Simulation summary

crystal	symmetry	functional	result
BaAgScTe3	#63	r2SCAN+rVV10 shifted to the HSE06 gap	refractive index for 589 nm light polarised parallel to the a-axis 3.54; index of refraction along b at a wavelength of 589 nm 3.38; n (E ∥ c, λ = 589 nm) 3.94
Ag2BiScS4	#10	r2SCAN shifted to the HSE06 gap+SOC	refractive index n for 589 nm light polarised nearly normal to the b–c plane 3.94; index of refraction along b at a wavelength of 589 nm 4.60; refractive index n for 589 nm light polarised at 9° to the c axis 5.00